Pb2TiVO6 (space group P4/mmm) by PBE → DOS near EF (about ±0.4 eV) 0.258 states/eV per atom